Task: estimate the r2SCAN result for La8Co2N (C2/m).
Answer: stiffness matrix element C44 8.0 GPa, stiffness matrix element C55 17.5 GPa, stiffness matrix element C66 10.4 GPa, stiffness matrix element C15 -9.1 GPa, stiffness matrix element C25 -7.0 GPa and stiffness matrix element C35 -3.5 GPa

Task: estimate the r2SCAN result for As₂O₈SrZn₂ (P2₁/c).
Answer: stiffness matrix element C44 31.2 GPa, stiffness matrix element C55 16.3 GPa, stiffness matrix element C66 27.3 GPa, stiffness matrix element C15 -8.2 GPa, stiffness matrix element C25 -5.0 GPa and stiffness matrix element C35 2.2 GPa

Task: estimate the r2SCAN result for Ca₂O₂S₂Sn (C2/m).
Answer: stiffness matrix element C44 23.1 GPa, stiffness matrix element C55 45.0 GPa, stiffness matrix element C66 17.4 GPa, stiffness matrix element C15 -16.1 GPa, stiffness matrix element C25 -1.2 GPa and stiffness matrix element C35 0.9 GPa

Task: estimate the r2SCAN result for TiV₈W₃ (P3m1).
Answer: stiffness matrix element C11 350 GPa, stiffness matrix element C12 162 GPa, stiffness matrix element C13 177 GPa, stiffness matrix element C33 298 GPa, stiffness matrix element C44 86.6 GPa and stiffness matrix element C14 0.4 GPa